Crystal & Symmetry & System & Theory & Result \\
\hline
Hf$_{3}$SnSSe$_{7}$ & - & freestanding sheet & BLYP & electron affinity 5.2 eV \\
Pb$_{2}$Sn$_{4}$S$_{3}$Se$_{3}$ & Pm, no. 6 & - & PBE & cell length a 7.352 angstrom; lattice constant b 4.238 angstrom; c-axis lattice parameter 10.51 angstrom; mass per unit volume 6.198 g/cm³; mean nearest-neighbor separation 2.881 angstrom; lattice parameter β (conventional cell) 90.13 ° \\